First-principles data

* gaseous HfMeCl3: PBE0-D3(BJ) central-atom-to-ligand Hf-C distance 2.162 Å, central-atom-to-ligand Hf-Cl distance 2.313 Å, IAO atomic charge at the Hf centre 1.31 e, q_Bader(Hf), central atom 2.38 e
* Al3Sc [Pm-3m], Cr on Al's site at the antiphase boundary on (111), with a shift of 1/2[1-10]: r²SCAN Q_Bader(Cr), site nearest the fault plane -0.20 e, dNN(Cr), site closest to fault plane 2.788 Å, Bader charge of Cr far from the fault -0.16 e, shortest interatomic distance to Cr at a site far from the fault 2.842 Å, V_rel (far from the fault) 2.1 Å3